| crystal | system | method | remark | result |
|---|---|---|---|---|
| aqueous cleavage of the Si-F bond of Si(SiH3)3-F (a cluster model of silicon after a halogen's etch) by HO2⁻ (keeping its O-O bond) | extra explicit waters: 3, etchant: 1 M, mechanism: associative, path: alternative to the lowest found | r²SCAN-D4/SMD//B3LYP-D4 | this method missed its lab check; rough, as a constrained structure stands in for a saddle | overall free-energy barrier ΔG‡ (25 °C, largest climb from the reactants or any earlier minimum) 29.1 kJ/mol |
| aqueous cleavage of the Si-O bond of Si(OH)3-OSO2OH (a cluster model of SiO2 in sulfuric acid) by OH⁻ with N(CH3)4⁺ | associative mechanism, not the lowest pathway located, 3 additional explicit waters, preformed etchant complex at 1 mol/L | ωB97M-V/SMD//B3LYP-D4 | this method missed its lab check | overall free-energy barrier ΔG‡ (25 °C, largest climb from the reactants or any earlier minimum) 45.9 kJ/mol |
| attack of two HF on the Si–N bond of Si(OSiH3)(NH2)2–NHSiH3 (SiON cluster model) in water | associative mechanism, not the lowest pathway located, 3 additional explicit waters, preformed etchant complex at 1 mol/L | ωB97M-V/C-PCM//B3LYP-D4 | this method missed its lab check; ωB97M-V's Si-N barriers are far below those from measured etch rates | overall free-energy barrier ΔG‡ (25 °C, largest climb from the reactants or any earlier minimum) 51.7 kJ/mol |
| Si–N bond-breaking reaction between H3PO4 and SiF3-NHSiH3 (silicon nitride in the cluster approximation) under aqueous conditions | associative pathway, 4 additional explicit waters, etchant concentration 1 mol/L | ωB97M-V/SMD//B3LYP-D4 | this method missed its lab check; another path, with a much lower barrier, may be taken instead; ωB97M-V's Si-N barriers are far below those from measured etch rates | overall free-energy barrier ΔG‡ (25 °C, largest climb from the reactants or any earlier minimum) 47.7 kJ/mol; per-bond log10 TST rate (rate in s⁻¹) for 1 M etchant at T = 25 °C 4.4 |
| the aqueous cleavage of the Ge-Si bond of Ge(OH)2-Si on an edge of a ten-atom cage cut from silicon and capped with H, as on a (100) face, with Si elsewhere (a cluster model of SiGe) by HF | 3 further explicit waters, etchant at 1 mol/L, a second alternative to the lowest path found, direct path with no adduct | r²SCAN-D4/SMD//B3LYP-D4 | this method missed its lab check; ωB97M-V's barriers for Ge and SiGe are far above those from measured etch rates | overall free-energy barrier ΔG‡ (25 °C, largest climb from the reactants or any earlier minimum) 126.7 kJ/mol |
| aqueous cleavage of the Ge-Ge bond of Ge(OGeH3)3-GeH3 (a cluster model of germanium under its native oxide) by HF2⁻ | associative pathway, 3 additional explicit waters, etchant concentration 1 mol/L | LC-ωPBE-D3(BJ)/SMD//B3LYP-D4 | this method missed its lab check; rough, as its top isn't a saddle; ωB97M-V's barriers for Ge and SiGe are far above those from measured etch rates | overall free-energy barrier ΔG‡ (25 °C, largest climb from the reactants or any earlier minimum) 160.5 kJ/mol; per-bond log10 TST rate (rate in s⁻¹) for 1 M etchant at T = 25 °C -15.3 |
| Ge-O bond breaking by F⁻(aq) in GeO2 modeled as a Ge(OH)3-OGe(OH)3 cluster | associative pathway, 2 additional explicit waters, etchant concentration 1 mol/L | LC-ωPBE-D3(BJ)/SMD//B3LYP-D4 | this method missed its lab check | overall free-energy barrier ΔG‡ (25 °C, largest climb from the reactants or any earlier minimum) 57.4 kJ/mol; per-bond log10 TST rate (rate in s⁻¹) for 1 M etchant at T = 25 °C 2.7 |
| aqueous cleavage of the Si-O bond of SiF-O at a corner of the cube Si8O12, whose other corners bear H (a cluster model of SiO2) by H3PO4 | associative pathway, 3 additional explicit waters, etchant concentration 1 mol/L | ωB97M-V/SMD//B3LYP-D4 | this method missed its lab check | overall free-energy barrier ΔG‡ (25 °C, largest climb from the reactants or any earlier minimum) 75.5 kJ/mol; per-bond log10 TST rate (rate in s⁻¹) for 1 M etchant at T = 25 °C -0.4; log10 of the bimolecular Eyring rate constant per bond (L mol⁻¹ s⁻¹, 25 °C, dilute limit) -0.4 |
| water-phase oxidation of Si-H in the SiGe model cluster SiH(GeH3)2-H by H2O2 with HF | 3 explicit H2O added, c(etchant) = 1 mol/L, etchant parts already associated, alternative path other than the lowest, one-step oxidation | PBE0-D3(BJ)/SMD//B3LYP-D4 | this method missed its lab check | overall free-energy barrier ΔG‡ (25 °C, largest climb from the reactants or any earlier minimum) 144.0 kJ/mol |
| the aqueous cleavage of the Si-C bond of Si(OH)F2-CH3 (a cluster model of a low-k organosilicate) by two HF | 3 further explicit waters, etchant at 1 mol/L, its parts already together, associative path | r²SCAN-D4/SMD//B3LYP-D4 | this method missed its lab check; B3LYP-D4 and ωB97M-V disagree, so the saddle may be misplaced | overall free-energy barrier ΔG‡ (25 °C, largest climb from the reactants or any earlier minimum) 126.0 kJ/mol; log10 of the Eyring rate constant per bond (s⁻¹) at 25 °C and 1 M preassociated etchant -9.3 |
| the aqueous cleavage of the B-O bond of B(OH)2-OPO(OH)2 (a cluster model of borophosphosilicate glass) by H3PO4 | 3 further explicit waters, etchant at 1 mol/L, associative path | ωB97M-V/SMD//B3LYP-D4 | this method missed its lab check; a lower path may exist | overall free-energy barrier ΔG‡ (25 °C, largest climb from the reactants or any earlier minimum) 19.7 kJ/mol; per-bond log10 TST rate (rate in s⁻¹) for 1 M etchant at T = 25 °C 9.3 |
| breaking of the In-N bond in a cluster model of InN, InCl2(H2O)-NHIn(OH)2(H2O), on reaction with HF2⁻ in the aqueous phase | extra explicit waters: 3, etchant: 1 M, path: new group binds to the metal first | LC-ωPBE-D3(BJ)/SMD//B3LYP-D4 | this method missed its lab check; the metal has fewer neighbors than in many solids, so may react far more easily than its film; the metal may hold too few waters; ωB97M-V's barriers on metals are below measured ones; forms with a further bridge, which can be much lower, were left out | Δ‡G at 25 °C (greatest increase from the reactants or any preceding local minimum, counting those off the path) 68.1 kJ/mol; per-bond log10 TST rate (rate in s⁻¹) for 1 M etchant at T = 25 °C 0.9 |
| Si(SiH3)3-H + H2O2 reaction (aqueous Si-H oxidation, cluster model of Si) | no supplementary explicit waters, 1 mol·L⁻¹ etchant, one-step oxidation pathway | ωB97M-V/C-PCM//B3LYP-D4 | this method missed its lab check; a closed shell was kept, though an open one is lower; B3LYP-D4 and ωB97M-V disagree, so the saddle may be misplaced; probably too high, as this functional overestimates saddles with a long O-O bond | overall free-energy barrier ΔG‡ (25 °C, largest climb from the reactants or any earlier minimum) 189.7 kJ/mol; per-bond log10 TST rate (rate in s⁻¹) for 1 M etchant at T = 25 °C -20.4 |
| the aqueous oxidation of the Si-Si bond of SiF3-SiF3 (a cluster model of silicon) by HO2⁻ | 3 further explicit waters, etchant at 1 mol/L, multistep oxidation | r²SCAN-D4/SMD//B3LYP-D4 | this method missed its lab check | overall free-energy barrier ΔG‡ (25 °C, largest climb from the reactants or any earlier minimum) 20.1 kJ/mol; per-bond log10 TST rate (rate in s⁻¹) for 1 M etchant at T = 25 °C 9.3 |
| the aqueous cleavage of the Si-Si bond of SiF-Si at a corner of a ten-atom cage cut from silicon and capped with H, as on a (111) face (a cluster model of silicon) by NH2O⁻ | 3 further explicit waters, etchant at 1 mol/L, an alternative to the lowest path found, associative path | r²SCAN-D4/SMD//B3LYP-D4 | this method missed its lab check; rough, as a constrained structure stands in for a saddle | overall free-energy barrier ΔG‡ (25 °C, largest climb from the reactants or any earlier minimum) 49.1 kJ/mol |
| aqueous cleavage of the In-O bond of In(OH)2(H2O)-OZn(OH)(H2O)2 (a cluster model of an oxide of In, Ga, Zn or Sn, such as IGZO or ITO) by HF | 1 M etchant, 3 extra explicit solvent waters, competing path to the lowest found, bond from metal to incoming group forms first | ωB97M-V/C-PCM//B3LYP-D4 | this method missed its lab check; the metal has fewer neighbors than in many solids, so may react far more easily than its film; the metal may hold too few waters; ωB97M-V's barriers on metals are below measured ones; forms with a further bridge, which can be much lower, were left out | overall free-energy barrier ΔG‡ (25 °C, largest climb from the reactants or any earlier minimum) 45.6 kJ/mol |
| Ga–O bond cleavage by H3PO4 in the gallium silicate cluster model Ga(OH)2(H2O)-OSi(OH)3 in aqueous solution | extra explicit waters: 3, etchant: 1 M, path: new group binds to the metal first | LC-ωPBE-D3(BJ)/SMD//B3LYP-D4 | this method missed its lab check; the metal has fewer neighbors than in many solids, so may react far more easily than its film; the metal may hold too few waters; ωB97M-V's barriers on metals are below measured ones; forms with a further bridge, which can be much lower, were left out | overall free-energy barrier ΔG‡ (25 °C, largest climb from the reactants or any earlier minimum) 25.4 kJ/mol; per-bond log10 TST rate (rate in s⁻¹) for 1 M etchant at T = 25 °C 8.3 |
| the aqueous oxidation of the Si-Si bond of SiH3-SiH3 (a cluster model of silicon) by H2O2 with HCl | 3 further explicit waters, etchant at 1 mol/L, its parts already together, multistep oxidation | LC-ωPBE-D3(BJ)/SMD//B3LYP-D4 | this method missed its lab check; the vibrations don't confirm a saddle | overall free-energy barrier ΔG‡ (25 °C, largest climb from the reactants or any earlier minimum) 146.1 kJ/mol; log10 of the Eyring rate constant per bond (s⁻¹) at 25 °C and 1 M preassociated etchant -12.8 |
| neutral aqueous hydrolysis of Ge(SiH3)(OH)2–SiH3 (a cluster mimicking SiGe) at the Ge–Si bond | 6 additional explicit water molecules, pure water, direct pathway without an adduct | r²SCAN-D4/SMD//B3LYP-D4 | this method missed its lab check; ωB97M-V's barriers for Ge and SiGe are far above those from measured etch rates | overall free-energy barrier ΔG‡ (25 °C, largest climb from the reactants or any earlier minimum) 138.7 kJ/mol; log10 of the pseudo-first-order Eyring rate constant per bond in s⁻¹ at 25 °C in pure water -11.5 |
| aqueous cleavage of the Si-O bond of Si(C(CH3)3)(CH3)2-OSiH3 (a cluster model of a silylated oxide or low-k film) by OH⁻ | associative pathway, 3 additional explicit waters, etchant concentration 1 mol/L | r²SCAN-D4/SMD//B3LYP-D4 | this method missed its lab check | overall free-energy barrier ΔG‡ (25 °C, largest climb from the reactants or any earlier minimum) 90.5 kJ/mol; per-bond log10 TST rate (rate in s⁻¹) for 1 M etchant at T = 25 °C -3.1 |
| breaking of the Zr-O bond in a cluster model of ZrO2, Zr(OH)F2-OZr(OH)3, on reaction with OH⁻ in the aqueous phase | 3 extra explicit H2O, [etchant] = 1 M, hydrolysis pathway | ωB97M-V/C-PCM//B3LYP-D4 | this method missed its lab check; the metal has fewer neighbors than in many solids, so may react far more easily than its film; the metal may hold too few waters; ωB97M-V's barriers on metals are below measured ones; forms with a further bridge, which can be much lower, were left out | overall free-energy barrier ΔG‡ (25 °C, largest climb from the reactants or any earlier minimum) 72.8 kJ/mol; per-bond log10 TST rate (rate in s⁻¹) for 1 M etchant at T = 25 °C 0.0 |
| Si-O bond breaking by F⁻(aq) in SiGe modeled as a SiH2(GeH3)-OH cluster | associative pathway, 3 additional explicit waters, etchant concentration 1 mol/L | ωB97M-V/SMD//B3LYP-D4 | this method missed its lab check; rough, as its top isn't a saddle | overall free-energy barrier ΔG‡ (25 °C, largest climb from the reactants or any earlier minimum) 82.8 kJ/mol; per-bond log10 TST rate (rate in s⁻¹) for 1 M etchant at T = 25 °C -1.7; log10 of the bimolecular Eyring rate constant per bond (L mol⁻¹ s⁻¹, 25 °C, dilute limit) -1.7 |
| the aqueous cleavage of the Hf-O bond of Hf(OSiH3)2(OH)-OSiH3 (a cluster model of a silicate of Hf) by HF with H3O⁺ | 3 further explicit waters, etchant at 1 mol/L, its parts already together, an alternative to the lowest path found, a path on which the metal first binds the new group | r²SCAN-D4/SMD//B3LYP-D4 | this method missed its lab check; the metal has fewer neighbors than in many solids, so may react far more easily than its film; the metal may hold too few waters; ωB97M-V's barriers on metals are below measured ones; forms with a further bridge, which can be much lower, were left out | overall free-energy barrier ΔG‡ (25 °C, largest climb from the reactants or any earlier minimum) 36.0 kJ/mol |
| aqueous-phase attack of the H2F3⁻ ion that cleaves the Si–N bond of Si(NH2)2(OH)-N(SiH3)2 (a cluster representing silicon nitride) | extra explicit waters: 3, etchant: 1 M, mechanism: associative, path: alternative to the lowest found | ωB97M-V/SMD//B3LYP-D4 | this method missed its lab check; the vibrations don't confirm a saddle; ωB97M-V's Si-N barriers are far below those from measured etch rates | overall free-energy barrier ΔG‡ (25 °C, largest climb from the reactants or any earlier minimum) 80.7 kJ/mol |